Task: estimate the DFT-r2SCAN result for CoSc2SiGe (space group C2/m, no. 12).
Answer: average bond length from Co to its 4 closest atoms 2.325 angstrom